Calculated properties

At the PBEsol level, ordered YAuSi0.25Ge0.75 (space group Cm, monoclinic) (-1.2% biaxial strain parallel to (010)) shows a volume of 19.8 Å³/atom.
At the MS1 level, ScAgV2O7 (space group C2) (-0.8% uniaxial strain along [100]) shows a calculated smallest direct gap of 2.385 eV.
At the r2SCAN level, Mg2LaTaO6 (space group R-3, rhombohedral) (remark: doubtful) shows an electron effective mass of 1.57 m_e.
At the PBEsol level, tetragonal lanthanum vanadate ([100] axis strained uniaxially by +2%) (remark: doubtful) shows a hole mass (harmonic mean over directions) of 1.481 m_e.
According to LDA, HfVSb (space group I4/mmm) has a formation energy of -0.38 eV/atom.
At the vdW-DF2 level, Cu3AsSeS3 (space group Amm2) shows a density of states within about 0.4 eV of the Fermi level of 0.265 states/eV per atom.
At the PBEsol level, AgCuAu2Sn2 (space group Immm, orthorhombic) (+2% strain along [100], no Poisson relaxation) shows a calculated band gap of 0.00 eV.
According to SCAN+rVV10, C4H6N4O4 (space group R-3) has a calculated smallest direct gap of 3.141 eV.
According to PBEsol, Pd4In3 (space group R-3, rhombohedral) (+2.25% strain along [1-100], no Poisson relaxation) has a density of states within about 0.4 eV of the Fermi level of 0.371 states/eV per atom, an energy relative to the unstrained cell of 4.659 meV/atom and a uniaxial stress, positive in tension of 3.699 GPa.
At the LDA level, C26H18Se2 (space group P-1, triclinic) (remark: doubtful) shows a hole mass (harmonic mean over directions) of 4.359 m_e.
At the PBEsol level, MgAgCl3 (space group P21/m, monoclinic) (remark: doubtful) shows a hole mass (harmonic mean over directions) of 1.869 m_e.
According to HSE06+D3, carbon dioxide-I (at 1 GPa) has a calculated smallest direct gap of 8.693 eV.